A15 Nb$_3$Rh, neutral Rh antisite on the Nb site (Rh$_\text{Nb}$), 32-atom cell, Rh-rich by GGA-PBE → formation energy E$_f$ -0.55 eV
Mo$_2$SSe$_3$ [P3m1, No. 156], neutral missing Mo atom (v$_\text{Mo}$) (next to 6 Se), 24-atom cell, from the pure elements by r2SCAN+D3(BJ) → formation energy E$_f$ 5.62 eV
Sc$_6$CdIn intermetallic [P$\bar{6}$m2, No. 187], neutral C in an interstitial position (C$_\text{i}$), 24-atom cell, from the pure elements by AM05 (remark: doubtful: it includes the strain energy of another functional's geometry) → formation energy E$_f$ -1.94 eV
MoAlB MAB phase, neutral missing Mo atom (v$_\text{Mo}$), 30-atom cell, from the pure elements by PET-OMAD-S (machine-learned potential) → formation energy E$_f$ 2.50 eV